First-principles data

Q: What does DFT-PBEsol give for Co6 Ni1 Si2 Sn2 (P3m1)?
A: The magnetization M is 0.18 Bohr magnetons per atom.

Q: What does WC give for Au1 Bi3 Na2 S8 Zr1 (C2/m)?
A: The calculated minimum direct energy gap is 0.928 eV.

Task: estimate the r²SCAN+D3(BJ) result for TiMo2S3Se3 (Cm).
Answer: crystal density 5.412 g/cm³, average nearest-neighbor distance ⟨dNN⟩ 2.448 Å, a-axis lattice constant 12.70 Å, length of lattice vector b 3.280 Å, cell length c 9.844 Å and conventional-cell β 121.0 °

Task: estimate the MS0 result for zircon-type YbAsO4 (+3% [001] uniaxial strain, lateral dimensions fixed) (remark: 4f levels left out).
Answer: calculated E_gap 4.35 eV